DFT results

At the DFT (r2SCAN) level, Sr 3d core-level photoemission in Sr₄Nb₃VO₁₂ (Im-3m) (reference: strontium, in space group 225) shows an electron binding energy with the Fermi level taken as zero of 134.88 eV, a XPS binding energy shift of 0.68 eV, a core-level shift in the initial-state approximation of -0.44 eV and a final-state contribution to the core-level shift of 1.12 eV.
At the DFT (r2SCAN) level, CdBeS2 (Pmc21) shows a phonon cut-off frequency ν_max of 610 cm^-1, a highest LO phonon frequency at Γ of 610 cm^-1, a mean vibrational frequency of 272 cm^-1, a Debye temp. (from avg. phonon frequency) of 522 K, a widest gap in the phonon density of states of 47 cm^-1 and a zero-point vibrational energy (ZPVE) of 50.6 meV atom⁻¹.
According to DFT (r2SCAN), MgBeS2 (I-42d) has a single-crystal elastic constant C11 of 118 GPa, a single-crystal elastic constant C12 of 57.9 GPa, a single-crystal elastic constant C13 of 62.1 GPa, a single-crystal elastic constant C33 of 89.9 GPa, a single-crystal elastic constant C44 of 52.1 GPa and a single-crystal elastic constant C66 of 42.5 GPa.
At the DFT (r2SCAN) level, α-sodium monouranate (300 K) shows an a-axis κph within one 100 nm crystallite of 1.7 W/mK, a grain-interior phonon thermal conductivity parallel to b at 100 nm grain size of 1.9 W/mK and a single-grain lattice thermal conductivity κl (c axis, 100 nm grain) of 6.8 W/mK.